First-principles data

compound & theory & remark & result \\
\hline
BAs:Be (N_Be = 10^19.51 cm⁻³, T_growth = 800 °C, anion share = 1) & HSE (25% exact exchange, 33% in cubic BN) defect energies in mass action & an upper limit & log10 of the compensating charge concentration in cm⁻³ 12 \\
SnS grown in a hydrogen ambient (10^−2 bar, 250 °C, anion share 1) with Na at a doping level of 10^18.35 cm⁻³ and given a post-growth anneal at 250 °C & VASP (PBEsol with hybrid band edges) & hydrogen from H2 or its compound with the anion, whichever gives it the lower chemical potential; an upper limit & log10 of the compensating charge concentration in cm⁻³ 12 \\
Ge with 16% Si, doped with 10^20.11 cm⁻³ Ga, grown at 800 °C & HSE (25% exact exchange in Si, 33% in Ge) defect energies with mass action & an upper limit & log10 of the compensating charge concentration in cm⁻³ 12 \\
WS2:Nb (N_Nb = 10^18 cm⁻³, T_growth = 900 °C, anion share = 0.65) & VASP (PBEsol) & an upper limit & log10 of the compensating charge concentration in cm⁻³ 12 \\
Ga-doped Ge (10^19.7 cm⁻³) grown at 900 °C & HSE (25% exact exchange in Si, 33% in Ge) defect energies with mass action & an upper limit & log10 of the compensating charge concentration in cm⁻³ 12 \\
WSe2, doped with 10^20.7 cm⁻³ Nb, grown at 1100 °C with anion share 0.6 & HSE06 defect energies with mass action & an upper limit & log10 of the compensating charge concentration in cm⁻³ 12 \\
GeO2:Al (N_Al = 10^16 cm⁻³, T_growth = 950 °C, anion share = 1) & our DFT code (r2SCAN) & an upper limit & log10 of the compensating charge concentration in cm⁻³ 12 \\
CuI:Li (N_Li = 10^16 cm⁻³, T_growth = 225 °C, anion share = 0.7) & HSE (33% exact exchange) defect energies in mass action & an upper limit & log10 of the compensating charge concentration in cm⁻³ 12 \\
magnesium-doped CuGaO2 with a dopant concentration of 10^19.7 cm⁻³, grown at 1100 °C with anion and copper shares of 0.55 and 1 respectively & VASP (PBEsol) & - & log10 of the compensating charge concentration in cm⁻³ 17.14 \\
CdTe:Na (N_Na = 10^19.6 cm⁻³, T_growth = 1000 °C, anion share = 1) & HSE (33% exact exchange) defect energies in mass action & - & log10 of the compensating charge concentration in cm⁻³ 19.08 \\
CuAlS2, doped with 10^15 cm⁻³ Zn, grown at 350 °C with anion share 1 and copper share 0.86 & VASP (PBEsol with hybrid band edges) & - & log10 of the compensating charge concentration in cm⁻³ 15.41; μ − μ_sat -0.769 eV \\
diamond (C) containing 10^19.5 B atoms/cm³ after growth at 1700 °C & VASP (PBEsol with hybrid band edges) & an upper limit & log10 of the compensating charge concentration in cm⁻³ 12 \\
4H-SiC, doped with 10^17.5 cm⁻³ Al, grown at 1200 °C with anion share 1 and 10^−1 bar of hydrogen, annealed at 1200 °C & VASP (PBEsol) & hydrogen from H2 or its compound with the anion, whichever gives it the lower chemical potential; an upper limit & log10 of the compensating charge concentration in cm⁻³ 12 \\
BAs:Be (N_Be = 10^18.78 cm⁻³, T_growth = 900 °C, anion share = 0) & HSE (25% exact exchange, 33% in cubic BN) defect energies in mass action & an upper limit & log10 of the compensating charge concentration in cm⁻³ 12 \\
MoSe2:Sb (N_Sb = 10^15.8 cm⁻³, T_growth = 1100 °C, anion share = 0.4) & VASP (PBEsol) & an upper limit & log10 of the compensating charge concentration in cm⁻³ 12 \\
solid solution of 28% Ge in Si grown at 700 °C and containing 10^19.45 Ga dopant atoms per cm³ & HSE (25% exact exchange in Si, 33% in Ge) defect energies with mass action & an upper limit & log10 of the compensating charge concentration in cm⁻³ 12 \\
MoTe2:Sb (N_Sb = 10^18.5 cm⁻³, T_growth = 800 °C, anion share = 0.3) & VASP (PBEsol with hybrid band edges) & an upper limit & log10 of the compensating charge concentration in cm⁻³ 12 \\
CuAlO2, doped with 10^16.6 cm⁻³ Mg, grown at 1080 °C with anion share 0.6 and copper share 1 & HSE06 defect energies with PBEsol corrections & an upper limit & log10 of the compensating charge concentration in cm⁻³ 12 \\
GaP grown in a hydrogen ambient (10^−2 bar, 700 °C, anion share 0.55) with Zn at a doping level of 10^17.1 cm⁻³ and given a post-growth anneal at 500 °C & HSE (33% exact exchange) defect energies in mass action & an upper limit & log10 of the compensating charge concentration in cm⁻³ 12 \\
ZnTe:Cu (N_Cu = 10^16.9 cm⁻³, T_growth = 520 °C, anion share = 1) & VASP (PBEsol) & an upper limit & log10 of the compensating charge concentration in cm⁻³ 12 \\
Nb-doped (10^20.05 cm⁻³) MoS2 alloyed with 20% WS2 and grown at 1100 °C with an anion share of 0.5 & VASP (PBEsol with hybrid band edges) & an upper limit & log10 of the compensating charge concentration in cm⁻³ 12 \\
MoSe2:Ta (N_Ta = 10^20.6 cm⁻³, T_growth = 1100 °C, anion share = 0.65) & our DFT code (r2SCAN) & an upper limit & log10 of the compensating charge concentration in cm⁻³ 12 \\
B-doped Si (10^18 cm⁻³) grown at 720 °C & VASP (PBEsol with hybrid band edges) & an upper limit & log10 of the compensating charge concentration in cm⁻³ 12 \\
GaAs:Be (N_Be = 10^16.5 cm⁻³, T_growth = 480 °C, anion share = 0.8) & VASP (PBEsol) & an upper limit & log10 of the compensating charge concentration in cm⁻³ 12 \\